Calculated properties

r2SCANh run on monoclinic Cu2MoO4 (C2/c), NM calculation finished: volume = 13.9 Å³/atom
r2SCAN run on monoclinic ZnBeSi2N4 (Pc), NM calculation finished: computed least direct gap = 5.16 eV
r2SCAN+rVV10 run on tetragonal BaInAlTe4 (P4/nbm) finished: bulk modulus = 24 GPa
RPBE run on orthorhombic Mn3Co3Ga2(001) surface (Pmmm) finished: adsorption energy of O by RPBE = -0.861 eV
PBEsol, at the ground state's structure run on rhombohedral Y3InO6 (R-3) finished: estimated depth of Ce³⁺'s 5d level below the conduction band = -0.46 eV
r2SCAN+rVV10 run on La2ZnSnBi3 (P-4m2) finished: net magnetic moment = 0.00 μB/atom
r2SCANh run on tetragonal Sr24HfTi7O40 (I-4m2) finished: computed band gap = 4.33 eV
r2SCAN run on alpha-yttrium fluorosulfide finished: net magnetic moment = 0.00 μB/atom
r2SCAN run on fergusonite LaNbO4 (C2/c) finished: density = 5.85 g/cm³, energy above competing phases = -84 meV/atom, cohesive energy = 7.05 eV/atom; vs experiment: density = 5.906 g/cm³ (monoclinic, powder, X-ray density, XRD unit cell)
r2SCAN+rVV10 run on Mg2CdZnS4 (I-42m) finished: formation energy = -1.25 eV/atom
HSE06 run on tetragonal CaZrP2 (I41/amd) finished: computed band gap = 0.00 eV
PBEsol against the same mixture relaxed again run on Gd3AlO6 (Cmc21), compare: mixture finished: energy in PBEsol above the mixture of its competing phases = 24 meV per atom
r2SCAN+rVV10 run on rhombohedral Sc5GeTe4(01-12) surface (R-3m) finished: work function = 3.91 eV
r2SCAN run on tetragonal NaZnAs (P4/nmm), neutral vacant Zn site (Va_Zn), μ_Zn at the Zn-rich limit finished: formation energy = 1.20 eV
r2SCAN run on Y4As3 (I-43d) finished: net magnetic moment = 0.31 μB/atom
the study of doping limits (r2SCAN+rVV10, against HSE06's band edges) run on monoclinic AgMgGaTe3 (Cm) finished: n-type doping limit below the conduction-band bottom = 0.326 eV, p-type doping limit above the valence-band top = 0.02 eV
HSE06 run on monoclinic In15CrSe16S8 (Cm) finished: computed band gap = 1.76 eV
r2SCAN run on hexagonal HfMnNi6 (P63/mmc) finished: largest atomic moment = 3.68 μB, magnetisation = 0.68 T, size of the spin polarisation at Fermi level = 28 %, lead of parallel spins over the best other order = 154 meV per magnetic atom
r2SCAN run on Cd3BeS4 (I-42m), (110) surface finished: surface energy = 0.50 J/m2
the study of a defect in HSE06 (with r2SCAN's lattice and size correction) run on monoclinic Cu2CdGeTe2S2 (C2), Cl at an interstitial site (Cl_i) finished: defect's donor level by HSE06, below the conduction-band bottom = 0.70 eV, defect's acceptor level by HSE06, above the valence-band top = 0.50 eV, defect's deepest level by HSE06, from the nearer band edge = 0.50 eV
r2SCAN+rVV10 run on tetragonal potassium tetrafluorozincate (I4/mmm) finished: mean electron effective mass = 0.53 m_e
r2SCAN run on hexagonal LaHgGa (P63mc) finished: shear modulus = 41 GPa, Young's modulus = 102 GPa
DD-RSH-CAM with spin-orbit coupling run on monoclinic InGa2As3 (Cc) finished: computed excess of the least direct gap over the band gap by DD-RSH-CAM = 0.00 eV
the study of a defect (r2SCAN, against HSE06's band edges) run on rhombohedral Zn3BeS4 (R3m), P at an interstitial site (P_i) finished: defect's formation energy in mid-gap, under the growth that favours it = 2.88 eV, interstitial's formation energy in mid-gap, from its element = 2.88 eV